When PtCuAl<sub>3</sub> (#164) is calculated with EAM (force field) (remark: doubtful: it relaxed to a cell whose proportions differ from the given one's by over 8%), the elastic constant C44 is 20.14 GPa, the Poisson's ratio (Hill average) is 0.444, the longitudinal speed of sound in a polycrystal is 3.802 km/s, the transverse speed of sound in a polycrystal is 1.211 km/s and the elastic Debye temperature is 163.3 K. When AlB<sub>5</sub>N<sub>5</sub>P (#8) is calculated with LDA (remark: doubtful: it includes the strain energy of another functional's geometry), the energy of formation is -1.1 eV per atom.